First-principles data

V4Ag5 (I4/mmm, tetragonal) / DFT (PBEsol) / heat of formation 0.21 eV atom⁻¹
WTi3O8 (C2/m, monoclinic), (001) in-plane biaxial strain of +2% / DFT-LDA (remark: doubtful) / cell volume per atom 10.5 A^3/atom
Sn6S5Se (Amm2, orthorhombic), pressure: 0.5 GPa / DFT (PBEsol) / cell volume per atom 23.2 A^3/atom
In3GaSe4 (P3m1, trigonal), (10-10) in-plane biaxial strain of -2% / PBE+D3(BJ) (remark: doubtful: the gap is so narrow that the bands may be inverted) / reciprocal of the direction-averaged inverse hole effective mass 0.076 m₀
Hf5NbN6 (C2/m), +2% uniaxial strain along [100] / DFT (PBEsol) / electronic DOS in a window of about ±0.4 eV centered on the Fermi energy 0.314 states/eV per atom / elastic strain energy 5.687 meV/atom / uniaxial normal stress (compression negative) 8.189 GPa
RbCdScN2 (P-4m2, tetragonal), lattice fixed to that of RbMgScN2 / GW (G₀W₀@PBE) / calculated bandgap 1.12 eV
Hf3TiC4 (Pmmm) / PET-OMAD-S (machine-learned potential) / Hill shear modulus 162.3 GPa / E_Hill 395.4 GPa / νH 0.218 / longitudinal wave velocity of the polycrystalline aggregate 6.345 km/s / isotropic aggregate VS 3.809 km/s / elastic-constant Debye temperature TD 552.3 K
PtPd3Ni2Si3 (Amm2, orthorhombic) / MS2 / electronic DOS in a window of about ±0.2 eV centered on the Fermi energy 0.207 states/eV per atom
rhombohedral graphite (carbon), initial space group C2/m / rev-vdW-DF2 / theoretical density 2.285 g/cm3 / average nearest-neighbour interatomic distance 1.424 angstrom / a 2.466 angstrom / lattice parameter c 9.945 angstrom / minimum distance from C to any other atom 1.424 angstrom; vs experiment: a = 2.461, c = 10.072 Å (rhombohedral graphite); C (phase not stated): density = 3.5 g/cm³ (293 K, higher of two allotrope values)
IrCu (P-6m2) / DFT (PBEsol) / heat of formation 0.14 eV atom⁻¹
silver tantalate (Cmcm, orthorhombic) / DFT (PBE) / K0 61 GPa
Sn2CGe (P-6m2, hexagonal) / DFT-LDA / cell volume per atom 21.9 A^3/atom
InGaAlAs3 (P3m1, trigonal) / LAK / effective mass of electrons 0.09 m₀
HfTi3Se5O3 (Pmm2, orthorhombic), pressure: 9 GPa / r2SCAN meta-GGA / electronic DOS in a window of about ±0.4 eV centered on the Fermi energy 0.194 states/eV per atom
Ga4NP2As (Amm2, orthorhombic), pressure: 8 GPa / DFT (PBEsol) (remark: doubtful: the result may have an error that comes from the set-up or the analysis) / average distance from the Ga site to the atoms in its nearest-neighbour shell 2.191 angstrom
Mn2Ir4HgGe (R-3m), +3% biaxial strain in the (0001) plane, other dimensions held / DFT-LDA / calculated bandgap 0.00 eV
MnFeCo6 (P4/mmm, tetragonal) / MACE-MPA-0 (machine-learned potential) / K0 144 GPa
lanthanum diiodide, atomically thin sheet, biaxially strained in plane by +3.2% / MACE-MPA-0 (machine-learned potential) / elastic strain energy 18.37 meV/atom / mean normal membrane stress (tension positive) 1.661 N/m
Sn2Te3S (Cm, monoclinic), (010) in-plane biaxial strain of +3% / rev-vdW-DF2 / cell volume per atom 30.0 A^3/atom
TaReTe4 (P-6m2, hexagonal) / PET-OMat-S (machine-learned potential) (remark: doubtful: it includes the strain energy of another functional's geometry) / heat of formation -0.09 eV atom⁻¹
Al2AsP (P-4m2, tetragonal), -3% axial strain in the [001] direction / DFT-LDA (remark: doubtful) / mean electronic dielectric constant ε∞ 8.943
Ni4P3S5 (R3, rhombohedral) / SCAN / electronic DOS in a window of about ±0.4 eV centered on the Fermi energy 0.541 states/eV per atom
WMoO6 (P4/nmm, tetragonal), P4/nmm configuration, 100% heteroatomic pairs / PET-OMAD-S (machine-learned potential) / cell volume per atom 13.9 A^3/atom
AgGaSn (I4mm), +2% biaxial strain in the (001) plane / DFT (PBEsol) / electronic DOS in a window of about ±0.2 eV centered on the Fermi energy 0.408 states/eV per atom / ⟨σ∥⟩ (tension positive) 0.442 GPa
FeMnB (Ima2, orthorhombic) / PET-OMat-S (machine-learned potential) / heat of formation -0.34 eV atom⁻¹
PbCd5S2Se4 (Cm, monoclinic), [010] axis strained by +1.5%, remaining dimensions unchanged / PBE0 / calculated smallest direct gap 2.817 eV
VNbAl6 (C2/m, monoclinic), pressure: 8 GPa / DFT (PBEsol) / cell volume per atom 14.3 A^3/atom
CoC2N2S2, atomically thin sheet, biaxially strained in plane by +2% / rSCAN / magnetization M 0.14 μ_B/atom
SnGeSi3 (R3m, rhombohedral) / MACE-MPA-0 (machine-learned potential) / C44 26.49 GPa
Nb6CN5 (C2/m) / DFT (PBEsol) / cell volume per atom 10.6 A^3/atom
NaCd (Pmmn), -2.4% uniaxial strain along [100] / DFT (PBEsol) / a 3.063 angstrom / lattice parameter b 5.182 angstrom / lattice parameter c 5.990 angstrom / theoretical density 4.729 g/cm3 / average nearest-neighbour interatomic distance 3.063 angstrom / minimum distance from Na to its nearest neighbors 3.063 angstrom
MnPSe3 (R-3), at 2 GPa / rev-vdW-DF2 / magnetization M 0.00 μ_B/atom